Calculated properties

[MACE-MPA-0 (machine-learned potential)] ordered TaW0.25Mo0.75 (C2/m, monoclinic): volume = 16.9 A^3/atom
[PET-OMat-S (machine-learned potential)] Sn4V (I-42m, tetragonal), uniaxially strained by +2% along [100]: volume = 24.8 A^3/atom
[SevenNet-0 (machine-learned potential)] Ce2Ru2Al2C (C2/m): volume = 18.9 A^3/atom
[r²SCAN] CdCuLa3Si2Zn2 (Amm2, orthorhombic): volume = 22.3 A^3/atom
[HSE12s] YLa2O4Cl (P4/mmm): volume = 18.3 A^3/atom
[PET-OMat-S (machine-learned potential)] CdPb4Se5 (Immm, orthorhombic): volume = 28.8 A^3/atom
[PBEsol+U] LaMnSbO6 (P312), at 9 GPa: volume = 12.4 A^3/atom
[SevenNet-l3i5 (machine-learned potential)] HfNiSi3 (P2/m, monoclinic), (100) biaxial strain, ε = +0.8%: volume = 14.9 A^3/atom
[GGA-PBEsol] AsIn2LiS2 (I-4m2, tetragonal): volume = 24.2 A^3/atom
[HSE06+D3] C10H6O2 (P-1, triclinic), at 0.5 GPa: volume = 9.7 A^3/atom
[SevenNet-l3i5 (machine-learned potential)] Br4MnRb2 (Fmmm, orthorhombic), uniaxially strained by -2% along [001]: volume = 35.5 A^3/atom
[rev-vdW-DF2] Br4CaSn (C2/m, monoclinic): volume = 33.2 A^3/atom